We ran the Bethe-Salpeter equation (on r2SCAN's bands) on Cs<sub>2</sub>HgIBr<sub>3</sub> [P2<sub>1</sub>/m, #11] and found that its lowest singlet exciton binding energy from the Bethe–Salpeter equation is 1.049 eV, its splitting between the lowest singlet and the lowest bright exciton is 0.000 meV, its energy difference ΔE between the first non-dark singlet state and the lowest singlet state is 0.000 meV, its total oscillator strength of the lowest bright exciton is 0.18 per nm³, its first bright exciton's oscillator strength in its most strongly absorbed polarisation is 0.5 per nm³ and its E(S<sub>1</sub>) − E(T<sub>1</sub>) is 469.5 meV.